ScHfC₂ (space group R3̄m); SevenNet-0 (machine-learned potential); compression modulus: 216 GPa